Simulation summary

lakargiite (CaZrO3) was studied in DD-r2SCANH with spin-orbit coupling, where its excess of the least direct gap over the band gap by DD-r2SCANH equals 0.00 eV.
orthorhombic Ag2 As1 Cu1 S4 in Pmn2_1, #31 was studied in DD-r2SCANH with spin-orbit coupling, where its excess of the least direct gap over the band gap by DD-r2SCANH equals 0.00 eV.
Within DD-r2SCANH with spin-orbit coupling, rhombohedral Al1 O13 Pb4 Sb3 in R3m, #160 is found to have an excess of the least direct gap over the band gap by DD-r2SCANH of 0.75 eV.
Within DD-r2SCANH, tetragonal KN3 in I4/mcm, #140 is found to have an excess of the least direct gap over the band gap by DD-r2SCANH of 0.00 eV.